Simulation summary

spinel LiIr2O4 by DFT-r2SCAN → largest atomic magnetic moment 0.26 μ_B, net magnetization 0.14 T, magnitude of the spin polarization at the Fermi level 91 %, energy gain of the FM state over the most stable alternative spin configuration 12 meV per magnetic atom
Co15RuAl15B [Pc, No. 7] by DFT-r2SCAN → largest atomic magnetic moment 0.74 μ_B, net magnetization 0.00 T, magnitude of the spin polarization at the Fermi level 0.00 %
MnRh2ZnSb [I4/mmm, No. 139] by DFT-r2SCAN → largest atomic magnetic moment 4.14 μ_B, net magnetization 0.00 T, magnitude of the spin polarization at the Fermi level 0.00 %, energy gain of the FM state over the most stable alternative spin configuration -8 meV per magnetic atom
Zn16TcP7N24 [Pm, No. 6] by r²SCANh (remark: the magnetic order is undecided) → largest atomic magnetic moment 0.88 μ_B, net magnetization 0.05 T
Li2MnSnO4 [P41, No. 76] by r²SCAN+U → largest atomic magnetic moment 4.20 μ_B, net magnetization 0.00 T, energy gain of the FM state over the most stable alternative spin configuration -32 meV per magnetic atom
Co2Ge3 [C2/c] by DFT-r2SCAN (remark: the magnetic order is undecided) → largest atomic magnetic moment 0.09 μ_B, net magnetization 0.02 T, magnitude of the spin polarization at the Fermi level 40 %, energy gain of the FM state over the most stable alternative spin configuration 1 meV per magnetic atom
CuV2O5 [P1, No. 1] by DFT-r2SCAN → largest atomic magnetic moment 0.53 μ_B, net magnetization 0.00 T, energy gain of the FM state over the most stable alternative spin configuration -1 meV per magnetic atom
MgNiO2 [P4/mmm, No. 123] by r²SCAN+U → largest atomic magnetic moment 1.65 μ_B, net magnetization 0.00 T, energy gain of the FM state over the most stable alternative spin configuration -129 meV per magnetic atom
CsTi6SnBi3 [C2/m] by r²SCAN+rVV10 → largest atomic magnetic moment 0.94 μ_B, net magnetization 0.00 T, magnitude of the spin polarization at the Fermi level 0.00 %
RbBa4O4 [I4/m, No. 87] by DFT-r2SCAN (remark: the magnetic order is undecided) → largest atomic magnetic moment 0.05 μ_B, net magnetization 0.05 T, magnitude of the spin polarization at the Fermi level 36 %
VB2O4 [C2/c, No. 15] by r²SCAN+U → largest atomic magnetic moment 2.18 μ_B, net magnetization 0.00 T, energy gain of the FM state over the most stable alternative spin configuration -231 meV per magnetic atom
ThFeGe2 [P21/m, No. 11] by DFT-r2SCAN → largest atomic magnetic moment 1.94 μ_B, net magnetization 0.00 T, magnitude of the spin polarization at the Fermi level 0.00 %, energy gain of the FM state over the most stable alternative spin configuration -51 meV per magnetic atom
Co5Ga4Bi2 [C2/m, No. 12] by DFT-r2SCAN → largest atomic magnetic moment 0.89 μ_B, net magnetization 0.00 T, magnitude of the spin polarization at the Fermi level 0.00 %
TiAu2 [I4/mmm, No. 139] by DFT-r2SCAN → largest atomic magnetic moment 0.66 μ_B, net magnetization 0.00 T, magnitude of the spin polarization at the Fermi level 0.00 %, energy gain of the FM state over the most stable alternative spin configuration -19 meV per magnetic atom
CuMo2O6 [Amm2] by r²SCAN+U → largest atomic magnetic moment 0.26 μ_B, net magnetization 0.00 T, magnitude of the spin polarization at the Fermi level 0.00 %, energy gain of the FM state over the most stable alternative spin configuration -26 meV per magnetic atom
Sc17Mo3TcO36 [P1] by DFT-r2SCAN (remark: the magnetic order is undecided) → largest atomic magnetic moment 1.71 μ_B, net magnetization 0.00 T, energy gain of the FM state over the most stable alternative spin configuration -1 meV per magnetic atom